crystal  system  method  remark  result
a free-standing (010) film of 6 cation layers cut from polar orthorhombic (Pca21) ZrO2  polar axis c, with 1 × (O replaced by NH) on each face per 27 Å² cell  PBEsol on r²SCAN+rVV10 geometries  not checked against measurements; the bare film is only metastable  reaction energy ΔE per replacement of O with NH on the pristine film, consuming NH3 and releasing H2O (negative if favourable) 1.316 eV
slab model of the orthorhombic Pca21 Hf0.5Zr0.5O2 (100) surface (free-standing, 6 cation layers)  polar axis c, Hf and Zr in alternate planes, with 1 HF taken up on each face per 26 Å² cell  PBEsol on r²SCAN+rVV10 geometries  not checked against measurements; the bare film is only metastable  average adsorption energy E_ads per HF molecule, referenced to the clean slab (negative if favourable) -2.316 eV